{"formula": "MnSn", "sg": "P213", "xc": "PBEsol", "ρ [g/cm3]": 8.781, "mean nearest-neighbour distance [Å]": 2.622, "cell parameter a [Å]": 5.083, "average nearest-neighbor distance at the 13-coordinate Sn site [Å]": 2.921}
{"formula": "LiAg2", "sg": "Fd-3m", "case": "biaxial ε∥ = +2%, (001) plane", "xc": "PBE", "ρ [g/cm3]": 6.124, "mean nearest-neighbour distance [Å]": 2.898, "shortest Li nearest-neighbour distance [Å]": 3.185, "longest Li–neighbour distance in the first coordination sphere [Å]": 3.399, "out-of-plane strain ε⊥ for the (001) orientation [%]": -2.404}